{"formula": "orthorhombic CaSrSi", "sg": "Pnma", "xc": "AMSET without the carriers' screening of phonons (r2SCAN's bands fitted to HSE06's, with spin-orbit coupling)", "μh (AMSET, 900 K) [cm² V⁻¹ s⁻¹]": 5, "(S²σ)_max for hole doping (AMSET, T = 900 K) [μW/(cm K²)]": 5.4, "Seebeck coefficient calculated with AMSET at 900 K and a hole concentration of 10¹⁹ cm⁻³ [μV K⁻¹]": 434, "peak p-type ZT at 900 K with an assumed lattice thermal conductivity": 0.41, "AMSET hole mobility along the second-best axis at 900 K [cm² V⁻¹ s⁻¹]": 4, "intrinsic hole–polar-phonon scattering rate at 900 K [per ps]": 311.9}
{"formula": "monoclinic ZnCd2Hg2Te5", "sg": "C2", "case": "temperature: 900, bands: hse06, carriers: holes, doping: 19", "xc": "AMSET without the carriers' screening of phonons (r2SCAN's bands fitted to HSE06's, with spin-orbit coupling)", "μh (AMSET, 900 K) [cm² V⁻¹ s⁻¹]": 19, "AMSET hole mobility along the second-best axis at 900 K [cm² V⁻¹ s⁻¹]": 18, "POP share of the total hole scattering rate at 900 K (pure crystal) [%]": 93, "intrinsic hole–polar-phonon scattering rate at 900 K [per ps]": 160.4, "hole drift mobility μ computed using AMSET at a carrier density of 10¹⁹ cm⁻³ and 900 K [cm² V⁻¹ s⁻¹]": 18, "AMSET-predicted p-type electrical conductivity at a carrier density of 10¹⁹ cm⁻³ and T = 900 K [S/cm]": 28}
{"formula": "monoclinic Ga2Cu2TeSe3", "sg": "C2", "case": "temperature: 900, bands: hse06, carriers: holes, doping: 19", "xc": "AMSET without the carriers' screening of phonons (r2SCAN's bands fitted to HSE06's, without spin-orbit coupling)", "μh (AMSET, 900 K) [cm² V⁻¹ s⁻¹]": 24, "AMSET hole mobility along the second-best axis at 900 K [cm² V⁻¹ s⁻¹]": 23, "POP share of the total hole scattering rate at 900 K (pure crystal) [%]": 90, "intrinsic hole–polar-phonon scattering rate at 900 K [per ps]": 97.8, "hole drift mobility μ computed using AMSET at a carrier density of 10¹⁹ cm⁻³ and 900 K [cm² V⁻¹ s⁻¹]": 20, "AMSET-predicted p-type electrical conductivity at a carrier density of 10¹⁹ cm⁻³ and T = 900 K [S/cm]": 31}
{"formula": "orthorhombic C", "sg": "Immm", "xc": "AMSET without the carriers' screening of phonons (r2SCAN's bands fitted to HSE06's, with spin-orbit coupling)", "μh (AMSET, 900 K) [cm² V⁻¹ s⁻¹]": 40, "Seebeck coefficient calculated with AMSET at 900 K and a hole concentration of 10¹⁹ cm⁻³ [μV K⁻¹]": 546, "AMSET hole mobility along the second-best axis at 900 K [cm² V⁻¹ s⁻¹]": 42, "intrinsic hole–polar-phonon scattering rate at 900 K [per ps]": 17.5, "POP share of the total hole scattering rate at 900 K (pure crystal) [%]": 62, "AMSET-predicted p-type electrical conductivity at a carrier density of 10¹⁹ cm⁻³ and T = 900 K [S/cm]": 15}